Computed values

At the vdW-DF-cx level, lanthanum aluminum iodide (LaAlI) (P-3m1) shows a volume of 33 Å³/atom.

According to r2SCAN meta-GGA, the (1 0 1) face of barium beryllium silicide (BaBe₄Si₃) (P4/mmm) has a surface energy of 0.6 J/m2.

According to BEEF-vdW, the Lu-Ru-Al compound Lu₂Ru₂Al (C2/c) has a formation energy of -0.5 eV/atom.

According to r2SCAN meta-GGA, NaCaSb₃O₉ (R-3) has a density of 5.13 g/cm³, an energy above competing phases of 2 meV/atom and a cohesive energy of 4.56 eV/atom.

According to HSE (25% exact exchange in Si, 33% in Ge) defect energies with mass action, Si with 12% Ge, doped with 10^20 cm⁻³ Ga, grown at 600 °C has a log10 of the holes per cm³ of 20.00 and a supersaturation of 0.417 eV.

At the r2SCAN+rVV10 level, zirconium trisulfide (ZrS₃) (P2₁/m) shows a volume of 21 Å³/atom.

According to r2SCAN meta-GGA, barium rhodium boride (BaRh₂B₂) (I4/mmm) has a magnetic moment of 0.0 μB/atom.

According to LDA, H in W doped with 20 ppm Hf at T = 270 °C has a trap's binding energy of 0.199 eV, a log10 of the apparent D in m²/s of -8.471, a log10 of the apparent Sieverts' constant in mol/(m³ Pa^½) of -6.68 and a log10 of the permeability in mol/(m s Pa^½) of -15.15.

According to r2SCAN meta-GGA, lanthanum platinum antimonide (LaPtSb) (P6₃/mmc) has a formation energy of -1.3 eV/atom.

At the r2SCAN meta-GGA level, tungsten boride (W₃B₂) (Cmmm) (non-spin-polarized) shows a computed band gap of 0.0 eV.

At the r2SCAN meta-GGA level, calcium antimonide (Ca₃Sb₂) (Pnma) shows a volume of 33 Å³/atom.

According to r2SCAN meta-GGA, radium scandium aluminum oxide (Ra₂ScAlO₅) (Imma) has a density of 7.15 g/cm³ and a cohesive energy of 6.01 eV/atom.

According to r2SCAN meta-GGA, samarium palladium silicide (SmPd₂Si₂) (I4/mmm) (remark: 4f moments left out) has a magnetic moment of 0.0 μB/atom.

At the DD-r2SCANH level, LiSiBO₄ (R3) shows an excess of the least direct gap over the band gap by DD-r2SCANH of 0.14 eV.

According to r2SCAN+rVV10, ReSbO₆ (R-3) has a computed band gap of 2.2 eV.

According to HSE06 hybrid DFT, Lu2CBr2 (R-3m) has a computed least direct gap of 1.82 eV.